Within GGA-PBEsol, TiHfCP [P4/mmm] is found to have a lowest q = 0 optical phonon frequency ν_opt (minus sign if imaginary) of -62.39 cm-1.
Sc2BGe2 [I4/mmm] was studied in GGA-PBEsol (remark: without LO-TO splitting), where its ω_max(Γ) equals 818 cm-1.
3C-SiC [F-43m] (at 6 GPa) was studied in GGA-PBEsol, where its orientationally averaged effective hole mass (harmonic average) equals 0.500 m_e. Experiment gives SiC (3C, F-43m) at ambient pressure a hole mass of 0.45 m_e.
hexagonal TiB2 (+2% biaxial strain in the (0001) plane, other dimensions held) was studied in GGA-PBEsol, where its average nearest-neighbor distance equals 1.980 Å, its shortest B–neighbor distance in the first coordination shell equals 1.777 Å and its distance from B to its farthest first-shell neighbor equals 1.777 Å.